First-principles data

| formula | symmetry | case | functional | remark | result |
|---|---|---|---|---|---|
| hydroxylated monoclinic ZrO2(-111), with 4.5 bridging OH per nm² | - | reaction MoCl5 → MoCl4* + Cl*, 1.33 nm² cell, gas at 10 Pa | transition-state theory on ωB97M-V//r²SCAN+rVV10 | r2SCAN+rVV10 missed its lab check on sticking probabilities; an unconfirmed saddle; other bonds change too; the saddle may be that of another motion; with estimated vibrations | log10 of the reverse rate constant in s⁻¹ (250 °C) 5.8 |
| InGaZnO4 (amorphous) | - | O atom (bonded to 3 In and 1 Ga; 2.93 Å from the defect) at interstitial H (charge +1; as a hydroxyl; nearest metals In at 2.5 Å, Ga at 2.5 Å, Zn at 2.5 Å, In at 2.5 Å and In at 3.0 Å) | HSE06 on r²SCAN geometries | such values missed their lab check; a learned potential made the glass; the sign means little, as η is near 1 | quadrupole coupling C_Q of ¹⁷O 1.79 MHz |
| pristine Mo(110) | - | reaction InMe3 → InMe2* + Me* (InMe3 = trimethylindium) at a full inhibitor layer of aniline (bound by aniline → C6H6N* + ½ H2; 2.6 per nm²), less one molecule per cell,, 1.54 nm² cell | rev-vdW-DF2//r²SCAN+rVV10 | not checked against measurements; other bonds change too | reaction energy (from the separated reactants to the adsorbed products) -3.17 eV |
| gallium monophosphide (GaP) | - | sodium dopant on a gallium site, in the growth that favours it most, with chemical potentials relative to the elements of -0.58 eV for Na and -0.61 eV for Ga | r²SCAN with HSE06 band edges + a polaron self-interaction correction | not checked against measurements | formation energy with Fermi level at valence band top (charge -1) 3.70 eV |
| hydrogen interstitial (H_i) in amorphous In-Ga oxide with In:Ga = 3:1 | - | - | HSE06 | a learned potential made the glass; not checked against measurements; leaves out levels buried in the valence band; some of its traps are shallow in r2SCAN, and may ionise in a larger cell | standard deviation over sites of the filled Kohn-Sham defect level (charge -1, as a hydroxyl beside two trapped electrons) 0.37 eV |
| two-atom system of uncharged S and Lu in free space | - | lowest electronic state found, spin-unrestricted | scalar-relativistic r²SCAN | - | expectation value of S² (0.6 Å apart) 0.75; expectation value of S² (0.7 Å apart) 0.75; expectation value of S² (0.8 Å apart) 0.75; expectation value of S² (0.9 Å apart) 3.76; expectation value of S² (1 Å apart) 3.76; expectation value of S² (1.1 Å apart) 3.76 |
| gaseous SiMe(NH2)2 | - | name: diamido(methyl)silicon | ωB97M-V without VV10//ωB97X-D3(BJ) | - | dipole moment 0.90 D |
| bare W(110) | - | reaction Hf(NEtMe)4 → Hf(NEtMe)3* + NEtMe* (Hf(NEtMe)4 = tetrakis(ethylmethylamido)hafnium) at a full inhibitor layer of butylphosphonic acid (bound by BuPO3H2 → PC4H10O3* + ½ H2; 5.4 per nm²), less one molecule per cell,, 1.48 nm² cell | r²SCAN+rVV10 | not checked against measurements; a surface atom is drawn up, over an unknown barrier; from a constrained structure, not a true saddle; its electronic state is in doubt; the inhibitors move aside, over an unknown barrier; the reference layer relaxed to a lower form | transition-state energy (relative to the separated reactants) 11.20 eV; activation barrier (from the adsorbed state) 11.91 eV; shift of the transition-state energy by the inhibitor (inhibited less uninhibited surface, each at its best site) 14.47 eV |
| a single W adatom on bare TiN(100) | - | unreacted with the surface | RPBE | the same calculation in r2SCAN+rVV10 missed its lab check | binding energy against the free atom (positive if bound) 2.78 eV |
| WS2/MoS2/WS2 trilayer with AbA BaB AbA stacking | - | sites lettered from the bottom, anions in capitals, strained to a common lattice | LDA | not checked against measurements | spacing between the facing atomic planes of layers 1 and 2 (from the bottom) 2.938 Å; spacing between the facing atomic planes of layers 2 and 3 (from the bottom) 2.938 Å |
| aqueous-phase oxidation of SiH2(OH)-SiH2SiH3 (a model cluster for silicon) by HO2⁻ at the Si-Si bond | - | 3 further explicit waters, etchant at 1 mol/L, multistep oxidation | r²SCAN-D4/SMD//B3LYP-D4 | this method missed its lab check | Gibbs energy of the reactant complex relative to the separated reactants (25 °C) -14.4 kJ/mol; Gibbs energy of the first transition state relative to the separated reactants (Si-O forms, 25 °C) 15.5 kJ/mol; Gibbs energy of the intermediate relative to the separated reactants (adduct, 25 °C) -2.8 kJ/mol; Gibbs energy of the second transition state relative to the separated reactants (Si-O forms, Si-Si breaks, O-O breaks and H transfer, 25 °C) -18.2 kJ/mol; Gibbs energy of the product complex relative to the separated reactants (25 °C) -526.5 kJ/mol |
| gaseous TiMeF | - | name: fluoro(methyl)titanium | ωB97M-V//ωB97X-D3(BJ) | - | ground-state spin multiplicity 3 |
| stack of 4 WS2 monolayers arranged as AbA CaC AcA CaC | - | sites lettered from the bottom, anions in capitals | r²SCAN+rVV10 | not checked against measurements | mean electrostatic potential at layer 2's atoms minus layer 1's (from the bottom) 60.5 mV; electron transfer upward from layer 1 to layer 2 -1.70 ×10¹² cm⁻²; mean electrostatic potential at layer 3's atoms minus layer 2's (from the bottom) -0.2 mV; electron transfer upward from layer 2 to layer 3 0.03 ×10¹² cm⁻²; mean electrostatic potential at layer 4's atoms minus layer 3's (from the bottom) -6.9 mV; electron transfer upward from layer 3 to layer 4 0.06 ×10¹² cm⁻² |
| ruthenium monoaluminide (RuAl) | Pm-3m | aluminum-on-ruthenium antisite | r²SCAN + defect scattering theory | not checked against measurements | residual resistivity in the dilute limit 7.15 μΩ cm per at.% |
| gas-phase reaction V(NCO)4 → V(NCO)3 + NCO | - | - | ωB97M-V//PBE0-D3(BJ) | not checked against measurements; unsure, as CCSD(T) disagrees | bond dissociation enthalpy at 298 K 297.6 kJ/mol; Gibbs energy of reaction at 298 K and 1 bar 251 kJ/mol; Gibbs energy of reaction at 500 K and 1 bar 217 kJ/mol; Gibbs energy of reaction at 700 K and 1 bar 183 kJ/mol |
| the reaction Co(EtCp)* → Co* + (EtCp)* on Al/Co-terminated CoAl(110) | - | - | RPBE//rev-vdW-DF2 | this method puts whole depositions too far uphill; may include the slab's own magnetism; the program warned about an electronic state | reaction energy (each species adsorbed separately) 1.01 eV |
| amorphous SiBCN with 8% H (modelled as Si28B24N54C8H10) | - | reaction B-C + H2 → B-H + H-C of one molecule with one B-C bond, lowest found in a search over such bonds | rev-vdW-DF2 on r²SCAN+rVV10 geometries | barely checked against measurements; the glass is a bond-switching model; this glass's gap and easiest reactions may be those of defects; probably about 0.2 eV too low, to judge by coupled cluster on molecules | transition-state energy (relative to the free gas and the empty glass) 0.54 eV |
| gas-phase EI fragmentation pathway HNSi + e⁻ → NH + Si⁺ + 2e⁻ | - | parent molecule: iminosilylene | ωB97M-V//ωB97X-D3(BJ) | not checked against measurements | thermochemical threshold energy at 0 K 14.50 eV |
| BI + Br⁻ channel of DEA to gaseous BBrI | - | - | ωB97M-V//ωB97X-D3(BJ) | not checked against measurements | thermochemical threshold energy at 0 K -0.42 eV |
| [Ru(C3H4N2)(H2O)5]²⁺(aq) | - | octahedral, singlet, ligand bound by 1 ring N, protonated at ring N; ligand, in any protonation state: imidazole | ωB97M-V/SMD//B3LYP-D4 with no outer waters | - | intrinsic atomic orbital charge on Ru 0.90 e; intrinsic atomic orbital charge on the imidazole ligand 0.26 e; mean intrinsic atomic orbital charge per water ligand 0.17 e; intrinsic atomic orbital charge on the most positive H 0.435 e |
| alpha-Al2O3 | R-3c | interstitial H next to interstitial H, charge -1, spin 1/2, about C1 symmetry, nucleus: O with 4 Al at 1.86 to 2.11 Å and 1 H at 2.02 Å, 2.02 Å from the atom with the most spin | HSE06 | this charge is never the stable one | principal ¹⁷O hyperfine value (smallest in size) -28.8 MHz; principal ¹⁷O hyperfine value (middle in size) -28.9 MHz; principal ¹⁷O hyperfine value (largest in size) -61.4 MHz; core-polarization part of the isotropic ¹⁷O hyperfine coupling 8.21 MHz |
| GaN(0001) surface precovered with 3/4 ML OH and 1/4 ML H2O atop Ga, with 3.8 HCl per nm² then adsorbed | - | 1.05 nm² cell | r²SCAN+rVV10 | a rebuilt layer, which a real surface needn't reach; from a provisional projection; the polar slab has an unscreened field; the starting surface has a lower form | mean Cl-Ga ICOHP (added Cl bonded to 1 Ga) -6.87 eV; mean Cl-Ga bond order ICOBI (added Cl bonded to 1 Ga) 0.87 |
| amorphous HfO2 with 6.7 OH/nm² | - | reaction [C5H7O2]* + HfCp2Me2 → Me* + [C5H7O2]Hf(C5H5)2Me* (HfCp2Me2 = bis(cyclopentadienyl)dimethylhafnium) at a full inhibitor layer of acetylacetone (enol) (bound by Hacac + OH* → C5H7O2* + H2O; 3.3 per nm²), 1.19 nm² cell, gas at 10 Pa | transition-state theory on rev-vdW-DF2//r²SCAN+rVV10 | not checked against measurements; a higher saddle may lie on the way; a product has no bond to the surface, and might desorb; an unconfirmed saddle; one patch of a glass that a learned potential made; with estimated vibrations | log10 of the reverse rate constant in s⁻¹ (250 °C) 0.0 |
| CN adlayer on the Si-terminated Mo5Si3(110) surface | - | 1.01 nm² cell | rev-vdW-DF2 | not checked against measurements; the surface itself rearranges; at best metastable in rev-vdW-DF2; may be far too high, as forms that rebuild the surface were set aside | mean formation energy per adsorbate (13.9 per nm², against CH4(g), NH3(g) and H2(g)) 3.08 eV; mean formation energy per adsorbate (14.9 per nm², against CH4(g), NH3(g) and H2(g)) 3.27 eV |